Simulation summary

[r2SCAN+rVV10] Sr4Sc2O6Te (I4/mmm): bulk modulus B = 89 GPa
[DFT (r2SCAN)] Fe3Co2B2 (Cmmm), (010) surface: surface energy = 2.62 J/m^2
[the RPA on two polymorphs (on r2SCAN's orbitals)] w-BN (P63mc): energy above the other polymorph in the random phase approximation = 7 meV atom⁻¹
[r2SCAN+rVV10] Y2MgTe4 (Pnma): bulk modulus B = 43 GPa
[DFT (r2SCAN)] Ni5Fe4S4 (I4/m): bulk modulus B = 72 GPa
[DFT (r2SCAN)] Mg2Hf5O12 (P1): crystal density = 8.72 g/cm³, cohesion energy = 7.24 eV/atom
[hybrid DFT (HSE06)] NaCaBiWO6 (Pna2_1): computed direct band gap = 4.20 eV, computed band gap including spin-orbit coupling = 3.99 eV
[DFT (r2SCAN)] TlSrGe4N7 (P31c), NSP calculation: E_f = -0.16 eV/atom
[DFT (r2SCAN)] Mg4NiO5 (Fdd2): E_f = -2.54 eV/atom
[HSE06 with spin-orbit coupling] LiIn5Se4S4 (F-43m): offset of the lowest direct bandgap above the fundamental bandgap (HSE06 hybrid functional with spin–orbit interaction) = 0.09 eV, HSE06 energy gap without minus with spin-orbit interaction = 0.07 eV
[DFT (r2SCAN)] MgPd (P4/mmm): crystal density = 6.93 g/cm³, cohesion energy = 3.63 eV/atom, electronic density of states at the Fermi level N(E_F) = 0.34 per eV per atom
[DFT (r2SCAN)] Ta2As (P4/nmm): modulus of rigidity (G) = 79 GPa, tensile modulus = 194 GPa
[r2SCAN+rVV10] RuTeS (Pbca), neutral Te monovacancy (V_Te): change in total cell magnetization due to one vacancy = 0.00 Bohr magnetons
[DFT (r2SCAN)] MnRhPdGa (I-4m2): largest atomic magnetic moment = 3.97 Bohr magnetons, magnetization = 0.00 T, modulus of the electron spin polarization P(E_F) = 0.00 %, energy change from FM to the most stable non-FM ordering = -65 meV per magnetic atom
[DFT (r2SCAN)] SrBiAlTiO6 (R3): bulk modulus B = 127 GPa
[r2SCAN, without spin-orbit coupling, over all directions] LiBeGa4As5 (I-4): CBM effective mass = 0.14 mₑ
[DFT (r2SCAN)] MgWRuOs (F-43m): magnetic moment = 0.00 μ_B/atom
[DFT (r2SCAN)] SrRu2Sb2 (I4/mmm): V/N = 22.7 Å^3/atom
[DFT (r2SCAN)] NaTcO3 (P2_1/m), (12-1)-oriented surface: surface energy = 0.71 J/m^2
[TASK] CaGeWO6 (Pna2_1): computed band gap = 3.66 eV
[DFT (r2SCAN)] In4Ga3O9(AsO4) (R-3): magnetic moment = 0.00 μ_B/atom
[r2SCAN+rVV10] PtTiS4 (P4_122): magnetic moment = 0.00 μ_B/atom
[DFT (r2SCAN)] HfN (P6_3/mmc): crystal density = 13.75 g/cm³, cohesion energy = 7.49 eV/atom, electronic density of states at the Fermi level N(E_F) = 0.099 per eV per atom; vs expt.: HfN (Fm-3m): cohesive energy = 371 kcal/mol; HfN (NaCl type, Fm-3m): density = 13.8 g/cm³ (X-ray density)
[DFT (r2SCAN)] Sc2CoAs (Pmmn): V/N = 19.2 Å^3/atom
[r2SCAN+rVV10] Mg3V2O8 (Cmce), neutral O monovacancy (v_O): change in total cell magnetization due to one vacancy = 0.00 Bohr magnetons
[DFT (r2SCAN)] Sr2ZrTi2O8 (C2): crystal density = 4.97 g/cm³, cohesion energy = 6.63 eV/atom
[DFT (r2SCAN)] Li4Zn3S5 (R3m), (10-17)-oriented surface: surface energy = 0.53 J/m^2
[DFT (r2SCAN)] RuIr2Ga4Sn (P-4n2): V/N = 16.0 Å^3/atom
[DFT (r2SCAN)] YIrCuIn (F-43m), (210)-oriented surface: surface energy = 1.20 J/m^2
[DFT (r2SCAN)] Cs2MgGe (Cmcm), (100)-oriented surface: ionization potential (IP) = 1.63 eV
[DFT (r2SCAN)] La5Ge4 (Pnma): bulk modulus B = 56 GPa
[r2SCAN+D4] Bi3Sb (R-3m): modulus of rigidity (G) = 16 GPa, tensile modulus = 42 GPa